Calculated properties

r2SCAN+rVV10 gives the ligand transfer F* + BCl3 → Cl* + BFCl2, which hands Cl to a top Zr atom (originally bonded to 5 F and 3 O) on fluorine-terminated m-ZrO₂(1̄11) with a F surface density of 18.0 nm⁻² (1.33 nm² surface cell) (remark: not checked against measurements; the starting site has a lower form; the surface is metastable, as it has a lower form) an adsorption energy before reaction (negative if bound) of -0.44 eV, a reaction energy (from the separated reactants to the separated products) of -0.20 eV and a reaction energy (from the separated reactants to the adsorbed products, before desorption) of -0.05 eV. ωB97M-V//ωB97X-D3(BJ) predicts that gaseous TaBr2 (name: tantalum dibromide) (remark: a ground state's spin is unsure) has a ground-state spin multiplicity of 4. DFT (r2SCAN) gives a Zn atom (bonded to 4 O; 3.46 Å from the defect) at an O vacancy holding one H (charge -1; as H on metal; the missing O was bonded to 2 In, 1 Ga and 1 Zn; nearest metals In at 2.1 Å, Ga at 2.1 Å, Zn at 2.2 Å, In at 2.3 Å and Zn at 3.3 Å) in amorphous InGaZnO₄ (remark: not checked against measurements; a learned potential made the glass; it may ionize in a larger cell; metals trap two of the electrons, and in HSE06 such forms are almost never as stable as charge +1; without the cell's charged background, about 0.2 eV higher per unit of positive charge; with the core hole its sign may differ) an initial-state Zn 1s binding-energy shift (relative to its element's mean in the defect-free film) of 0.09 eV and an initial-state Zn 1s binding-energy shift (relative to the same atom without the defect) of 0.01 eV. ωB97M-V//ωB97X-D3(BJ) predicts that gaseous BHEt⁻ (anion of: ethylhydridoboron) (remark: a ground state's spin is unsure) has a ground-state spin multiplicity of 1. DFT (r2SCAN) predicts that sodium interstitial in amorphous Cu₅₀Ta₅₀ (largest-void insertion with ionic relaxation, mean of the per-site values) (remark: not checked against measurements; a learned potential made the glass) has a solution energy (against bulk Na) of 2.41 eV. rev-vdW-DF2 gives the reaction Al(C2H5)* → Al* + C2H5* on Al/Sc-terminated Al3Sc(111) precovered with 13.8 Al per nm² (surface cell area 1.16 nm²) (remark: this method missed its lab check on clean surfaces' barriers; the saddle has no imaginary mode on a rigid slab) an activation barrier from the adsorbed reactant of 0.78 eV, a reverse activation barrier from the separately adsorbed products of 0.45 eV and an energy of the transition state less that on the clean surface, both relative to the gas of -0.11 eV. optB88-vdW//rev-vdW-DF2 predicts that the surface reaction MoO₂(NH₂)(ads) → MoO₂(ads) + NH₂(ads) on Mo/N-terminated β-Mo₂N(001) (remark: this method puts whole depositions too far uphill) has a reaction energy (each species adsorbed separately) of 0.00 eV. r2SCAN+rVV10 gives Ti on Ge's site in α-GeSe (Pnma) (remark: this charge state isn't settled) a distance from the Ti atom to its nearest neighbour, Se (charge -1) of 2.63 Å and a displacement of the Ti atom from the lattice site (charge -1) of 0.82 Å. r2SCAN+rVV10 predicts that wurtzite GaN with In on 8.33% of the cation sites ((0001) film at +1% biaxial strain, one quasi-random Ga44In4N48 cell) has a density of 6.162 g/cm³, an effective polar phonon frequency (perpendicular to c) of 532 cm-1 and an effective polar phonon frequency (along c) of 513 cm-1. HSE06 (relaxed in HSE06) gives a substitutional fluorine impurity (F_O) in an amorphous oxide of Ga and Zn in the atomic ratio 2:1 (O site originally coordinated by two Ga at 1.80 and 1.84 Å and one Zn at 2.13 Å) (remark: a learned potential made the glass; not checked against measurements; one site in one model; the ion has left its site, so it's more like an interstitial near a neutral vacancy) a transition level below conduction band (+1/-1) of -0.12 eV. B3LYP-D4/C-PCM with no outer waters gives the aqueous species Co(C₂H₃O₃)(H₂O)₄⁺ (octahedral, quartet, ligand bound by 1 alcohol OH and 1 carboxyl O, protonated at coordinated alcohol O; ligand, in any protonation state: glycolate) a highest harmonic wavenumber of 3828 cm-1. LDA + Kubo-Greenwood on PBEsol geometries predicts that randomly placed V atoms on Al sites in Al3V (I4/mmm) (D022 structure, 6.2 per 100 lattice sites, or 8% of the Al sites, begun with parallel moments, atoms at rest, averaged over directions) (remark: not checked against measurements; unreliable and perhaps mostly an artifact, as the method gives even the perfect crystal a sizable resistivity; the host has few or slow carriers, so it may be off severalfold) has a residual resistivity of one spin channel alone (spin parallel to the starting moments) of 690 μΩ cm and a residual resistivity of one spin channel alone (spin antiparallel to the starting moments) of 690 μΩ cm. hybrid DFT (HSE06) gives Al_{Si}–Crᵢ in Si (silicon) (charge +1, spin 2, about Cs symmetry, nucleus: Al with 4 Si at 2.36 to 2.55 Å and 1 Cr at 2.48 Å, part of the defect, 2.48 Å from the atom with the most spin) (remark: the isotropic part lacks core polarization) a principal ²⁷Al hyperfine value (smallest in size) of -7.83 MHz, a principal ²⁷Al hyperfine value (middle in size) of -8.66 MHz and a principal ²⁷Al hyperfine value (largest in size) of -16.9 MHz. ωB97M-V//r2SCAN+rVV10 gives AlMe2Cl adsorbed on fluorinated wurtzite ZnO(10-10), with 11.9 F per nm² (associative (non-dissociative) adsorption at 0.75 nm⁻²) (remark: not checked against measurements; counts from the monomer, though the vapour can be largely dimers; the surface is metastable, as it has a lower form; at best metastable, as a reacted form is lower in r2SCAN+rVV10; a bond of the surface opens) an adsorption energy (negative if bound) of -1.99 eV. hybrid DFT (HSE06) gives a single oxygen vacancy flanked by 2 N that substitute for 2 O, near the interface of amorphous Al₂O₃ on amorphous InGaZnO₄ (distance from interface 1 into the amorphous InGaZnO₄: 6.4 Å) (remark: one site in one model; a metastable level; includes a wider rearrangement of the stack; this method missed its lab check) a transition level above valence band of amorphous InGaZnO4 (+1/0) of 1.18 eV. r2SCAN molecular dynamics predicts that the O recoil in SiO₂ (silicon dioxide) (low-quartz structure, supercell of 180 atoms at 0 K, struck atom bound to 2 Si and launched with 35.7 eV along [-0.37 -0.63 1 -0.83], 23° from the vector to a bonded atom, Si at forward distance 1.5 Å and lateral offset 0.6 Å, one simulation) has a time of the highest potential energy of 49.6 fs, a distance of the struck atom from its site (at the highest potential energy) of 1.62 Å, a closest O-O approach in the cell of 1.67 Å, a closest O-Si approach in the cell of 1.08 Å and a closest Si-Si approach in the cell of 2.51 Å. DFT (r2SCAN) gives an In atom (bonded to 4 O and 1 H; to 5 O without the defect; 1.90 Å from the defect) at interstitial H (charge -1; as H on metal; nearest metals In at 1.7 Å, In at 1.9 Å, In at 2.7 Å, In at 2.8 Å and In at 3.4 Å) in a-InZnO (In:Zn = 1:1) (remark: such values missed their lab check, which had only other elements; a learned potential made the glass; usually not the lowest form at this charge) a quadrupole coupling C_Q of ¹¹⁵In of 258 MHz and a field-gradient asymmetry η of 0.52. DFT (PBEsol) predicts that polar Pca2₁ HfO₂ containing Bi on 12.5% of cation sites together with compensating O-site vacancies on 3.12% of O sites (at zero stress, single quasirandom Hf₂₈Bi₄O₆₂ supercell without domain walls, tensor axes: 1 long axis, 3 along P (P = 0 in fluorite)) (remark: not checked against measurements) has a piezoelectric constant e33 of -1.41 C/m², a piezoelectric constant e31 of -1.79 C/m², a piezoelectric constant e32 of -1.56 C/m², a piezoelectric constant e15 of -0.46 C/m² and a piezoelectric constant e24 of 0.61 C/m². rev-vdW-DF2 gives adsorbed SiF₄ on the Ru/Si-terminated (110) surface of CsCl-type RuSi a zero-point energy change on adsorption of 0.02 eV, a net Bader charge on the adsorbate of -0.06 e, a work function change on adsorption (one adsorbate per 0.97 nm²) of -0.04 eV and a highest harmonic wavenumber of the adsorbate of 983 cm-1. ωB97X-D3(BJ) predicts that the gas-phase protolysis Al(CH3)3 + H2O2 → Al(CH3)2(OOH) + CH4 has a reaction entropy at 298 K and 1 bar of -28.8 J/(mol K) and a zero-point contribution to the reaction enthalpy of 3.1 kJ/mol. r2SCAN+rVV10 predicts that wurtzite AlN with Si on 18.8% of the cation sites and compensating vacancies on 6.25% of the cation sites (stress-free, one quasi-random Al36Si9N48 cell) has an effective coordination number of Al of 3.9, a mean bond length of Al of 1.882 Å, an effective coordination number of Si of 3.8, a mean bond length of Si of 1.752 Å, an effective coordination number of N of 3.6 and a mean bond length of N of 1.848 Å. transition-state theory on optB88-vdW//r2SCAN+rVV10 gives the reaction [C2H5S2]* + MoO2Cl2 → Cl* + [C2H5S2]MoO2Cl at a full inhibitor layer of 1,2-ethanedithiol (bound by ethanedithiol + OH* → C2H5S2* + H2O; 2.7 per nm²) on amorphous Al₂O₃ with 7.2 OH per 100 Å² of surface (in-plane cell area 1.11 nm², pressure of the gas 10 Pa) (remark: not checked against measurements; an unconfirmed saddle; in the adsorbed product the ligand only bridges to the surface; one patch of a glass that a learned potential made; the slab has a lower form; with estimated vibrations) a log10 of the reverse rate constant in s⁻¹ (400 °C) of 7.1. RPBE ΔSCF on r2SCAN+rVV10 geometries gives a C atom (bonded to 3 H and C; one of 2 alike) of intact adsorbed HNEt2 on clean Si-Co-Si trilayer-terminated CoSi₂(111) (adsorbed at an areal density of 0.91/nm²) (remark: its lab check passed, but had no case like this; the hole is probably overscreened in this small cell) a core-level C 1s binding energy (from the Fermi level, calibrated to one measured line) of 285.39 eV. DFT (r2SCAN) predicts that tetragonal (P42/nmc) Hf0.5Zr0.5O2 with Nb on 6.25% of the cation sites and N on 3.12% of the anion sites (stress-free, one quasi-random Hf15Zr15Nb2O62N2 cell) (remark: the same calculation in r2SCAN+rVV10 missed its lab check; the tetragonal cell has distorted in this method) has an energy relative to the polar Pca21 phase of 44.5 meV per formula unit. RPBE ΔSCF on r2SCAN+rVV10 geometries gives a Cl atom (in Cl3MoO; bonded to Mo) of reacted MoOCl4 (split into Cl3MoO (on Ni and Si) and Cl (on Si)) on bare NiSi(010), in the setting Pnma, whose b is the shortest axis (coverage 0.89 per nm²) (remark: not checked against measurements; the thin slab distorts; the surface is metastable, as it has a lower form; other products may be lower) a core-level Cl 2p3/2 binding-energy shift (relative to Cl bonded to Mo in gaseous MoOCl4, after adding the adsorbate-free surface's work function) of -3.09 eV. LC-ωPBE-D3(BJ)/SMD//B3LYP-D4 gives the transformation of CH₃C(O)OOH plus Ge(SiH₃)(OSiH₃)₃ into CH₃COOH plus Ge(OSiH₃)₄ under aqueous conditions (1 M undissociated species in pure water, implicit solvent only) (remark: checked against only a few measurements) a Gibbs energy of reaction at 25 °C of -433.4 kJ/mol. PBE0-D3(BJ)//ωB97X-D3(BJ) predicts that the gas-phase dissociative ionization e⁻ + ZnCl(NEt2) → Zn(NEt2) + Cl⁺ + 2 e⁻ (remark: not checked against measurements) has a thermochemical threshold energy at 0 K of 17.59 eV. PBE0-D3(BJ)//ωB97X-D3(BJ) gives gaseous TeMe(NHMe) (name: methyl(methylamido)tellurium) (remark: not checked against measurements; the ion is at best metastable) an adiabatic electron affinity of 0.10 eV and an anion vertical detachment energy of 1.24 eV. LC-ωPBE-D3(BJ)/SMD//B3LYP-D4 gives the aqueous cleavage of the Si-N bond of Si(OSi(OH)3)(OH)2-NHSiH3 (a cluster model of nitride with silica on it) by water (helped by H3PO4) (1 M etchant, 3 more waters treated explicitly, associative channel) (remark: this method missed its lab check; ωB97M-V's Si-N barriers are far below those from measured etch rates) a Gibbs energy barrier at 25 °C (largest rise from the reactants or any minimum reached first) of 40.2 kJ/mol and a log10 of the Eyring rate per bond in s⁻¹ (25 °C, 1 mol/L of etchant) of 5.8. scalar-relativistic CCSD(T) gives a free pair of neutral aluminum and chromium atoms (lowest-lying state found, measured from the free-atom dissociation limit) (remark: not checked against measurements) an interaction energy (0.45 Å apart) of 892.8 eV, an interaction energy (0.5 Å apart) of 659.1 eV, an interaction energy (0.6 Å apart) of 388.7 eV, an interaction energy (0.7 Å apart) of 248.1 eV, an interaction energy (0.8 Å apart) of 162.5 eV and an interaction energy (1 Å apart) of 64.84 eV. transition-state theory on optB88-vdW//r2SCAN+rVV10 gives the reaction O-H* + AlMe2(OiPr) → O-AlMe2* + iPrOH (AlMe2(OiPr) = isopropoxodimethylaluminium) on amorphous HfO₂ with 6.7 OH per 100 Å² of surface (in-plane cell area 1.19 nm², pressure of the gas 10 Pa) (remark: r2SCAN+rVV10 missed its lab check on sticking probabilities; one patch of a glass that a learned potential made) a log10 of the reaction probability per collision (250 °C) of 0.0. optB88-vdW//rev-vdW-DF2 predicts that the reaction OH* → H* + O* on Rh(211) precovered with 7.5 O per nm² (1.07 nm² cell) (remark: not checked against measurements) has a reaction energy (each species adsorbed separately) of 0.92 eV.